DFT results

Within r²SCAN, (100) cleavage with H occupying interstitial sites on the fracture plane in Mo (Im3̄m) (hydrogen sheet concentration 10.07/nm², equivalent to 1 in each primitive planar cell, neutral supercell, split at an interlayer distance of 1.58 Å) (remark: r2SCAN probably overstates the clean faces' magnetism) is found to have a maximum atomic moment m_max at a rigid cleavage opening of 2.2 Å of 0.72 Bohr magnetons and a largest site magnetic moment with the two halves moved rigidly far apart of 0.66 Bohr magnetons.

the aqueous cleavage of the Si-O bond of SiH3-OSiH3 (a cluster model of hydrogen silsesquioxane) by OH⁻ (3 further explicit waters, etchant at 1 mol/L, associative path) was studied in DLPNO-CCSD(T)/CBS//B3LYP-D4 plus ωB97M-V/SMD solvation (remark: this method missed its lab check; rough, as its top isn't a saddle), where its activation free energy at 25 °C (largest rise from the reactants or any earlier minimum) equals 39.1 kJ mol⁻¹ and its decadic logarithm of the Eyring–Polanyi rate per bond in s⁻¹ at 25 °C with etchant at 1 mol dm⁻³ equals 5.9.

Within RPBE//rev-vdW-DF2, the decomposition of surface-bound CH₃C(CH)C(CH₂)CH₂ to surface-bound CH₃C(C)C(CH₂)CH₂ and hydrogen adatom on Ru(101̄5) is found to have a transition-state energy relative to the adsorbed reactant of 0.33 eV.

Si DB with Si_2O backbonding near the Al₂O₃/Si(001) interface (in the silicon, 0.6 Å away from interface 1 with Al₂O₃, top (001) face) was studied in r²SCAN (remark: one site in one model; the same calculation in HSE06 failed its lab check), where its trap energy E_T − E_V for the +1/0 transition, referenced to the Si valence band equals 0.33 eV and its trap energy E_T − E_V for the 0/-1 transition, referenced to the Si valence band equals 0.66 eV.

splitting of chemisorbed SiH₂I₂ into adsorbed SiH₂I and an iodine adatom on Si-terminated MoSi₂(112) with the tetragonal structure was studied in RPBE//rev-vdW-DF2 (remark: the reactant is unbound in this method, so this means little), where its transition-state energy relative to the adsorbed reactant equals 0.19 eV.

Y_Hf in ZrHfO₄ (Pc) (N↑ − N↓ equivalent to 1 μB at q = 0 and 0 μB at q = -1) was studied in HSE (remark: the same atoms are lower as another defect; the host also self-traps holes; such energies were too low in their lab check), where its vertical photoionization energy for hole emission from charge state 0 equals 1.98 eV.

Within PBEsol on HSE06 geometries, V_O in wurtzite ZnO (charge +1, spin 1/2, about C3v symmetry, nucleus: O with 4 Zn at 1.92 to 2.01 Å, 3.25 Å from the atom with the most spin, mean of 9 alike) (remark: this charge is never the stable one) is found to have a ¹⁷O isotropic hyperfine coupling constant of -12.4 MHz, a ¹⁷O dipolar hyperfine coupling T (A∥ = a_iso + 2T) of -3.50 MHz, a ¹⁷O C_Q of -0.88 MHz and a local spin population from Voronoi analysis of 0.024 electrons.

Cᵢ in 2H-AlN (charge-state-specific ground-state geometry) was studied in HSE (remark: not checked against measurements), where its min eig(P_ij), elastic dipole tensor, q = +1, E_F − E_VBM = 0 (positive for expansion) equals 12.0 eV, its middle eigenvalue of the elastic dipole tensor, charge state +1, E_F at the valence band maximum (positive for lattice expansion) equals 14.7 eV and its largest principal elastic dipole component, q = +1, Fermi level referenced to and set at the VBM (positive sign for lattice dilation) equals 24.7 eV.

Within scalar-relativistic r2SCAN, the Ar–Ru pair (neutral atoms, isolated) (most stable electronic state found within the spin-unrestricted approach) is found to have a number of unpaired electrons (n_α − n_β) at r = 2.2 Å of 4, a number of unpaired electrons (n_α − n_β) at r = 2.4 Å of 4, a number of unpaired electrons (n_α − n_β) at r = 2.6 Å of 4, a number of unpaired electrons (n_α − n_β) at r = 2.8 Å of 4, a number of unpaired electrons (n_α − n_β) at r = 3 Å of 4 and a number of unpaired electrons (n_α − n_β) at r = 3.25 Å of 4.

Within ωB97M-V//ωB97X-D3(BJ), gaseous CF3CFCF (remark: not checked against measurements) is found to have an adiabatic IE with rearrangement upon ionization of 7.30 eV.

Within RPBE on rescaled rev-vdW-DF2 geometries, a substitutional Pd atom in the top layer of Ir(111) (remark: the same calculation in rev-vdW-DF2 missed its lab check on pure metals) is found to have an E_sub (Pd replacing Ir, solid Pd and Ir as references) of -0.16 eV and a segregation energy ΔE_seg referenced to a like site 4.4 Å beneath the surface (negative values favour this site) of -0.60 eV.

Within HISS, N_O in amorphous Ga-Zn oxide (Ga:Zn = 1:5) (oxygen position formerly bound to four zinc atoms at 1.82, 2.05, 2.12 and 2.18 Å, Fermi level at the bottom of the conduction band, relative to half a molecule each of N₂ and O₂) (remark: a learned potential made the glass; not checked against measurements, and a related check on crystals missed; a single hole may be bound too weakly; one site in one model) is found to have a defect formation energy, q = 0 of 4.56 eV.